{"formula": "an O vacancy with added NH near the interface of amorphous SiO2 on amorphous InGaZnO4", "case": "3.3 Å into the amorphous InGaZnO4 from interface 1", "xc": "HISS", "remark": "one site in one model; a metastable level in HSE06; the same calculation in HSE06 missed its lab check", "(+1/0) charge transition level above the a-InGaZnO4 VBM [eV]": 1.37}
{"formula": "N substituting for O, with H added, near the a-Al2O3/a-InGaZnO4 interface", "case": "a-InGaZnO4 side of interface 1, d = 2.5 Å", "xc": "HSE", "remark": "one site in one model; a metastable level; the glass itself may hold the carrier; the passivant doesn't stay bonded at the defect; its depth differs with its charge; this method missed its lab check", "(+2/+1) charge transition level above the a-InGaZnO4 VBM [eV]": 1.95}